DFT results

Task: estimate the r2SCAN+rVV10//rev-vdW-DF2 result for the reaction Al(CH3)3Cl* + MoCl4* → Al(CH3)2Cl* + Mo(CH3)Cl4* on Mo(110) (remark: the same calculation in rev-vdW-DF2 missed its lab check; a pose with a barely broken bond is lower; only an estimate, as no saddle converged; a reactant or product has no intact minimum; the top lies below the separated reactants or products).
Answer: activation barrier from the separately adsorbed reactants -0.50 eV

Q: What does optB88-vdW//rev-vdW-DF2 give for the reaction Ru(tmm)(CO)3* + O* → Ru(tmm)(CO)2* + CO2* on Ru(10-15) (tmm: trimethylenemethane) (remark: the same calculation in rev-vdW-DF2 missed its lab check; the path may rise further; only an estimate, as no saddle converged)?
A: The activation barrier from the separately adsorbed reactants is 1.17 eV.

Q: What does r2SCAN+rVV10//rev-vdW-DF2 give for the reaction Rh(chd)* + O* → Rh(cyclo[CH2CHCHCHCHCH])* + OH* on Rh(111) (chd: 1,3-cyclohexadiene) (remark: the same calculation in rev-vdW-DF2 missed its lab check; the slab's lower magnetic state isn't used)?
A: The activation barrier from the separately adsorbed reactants is 1.04 eV.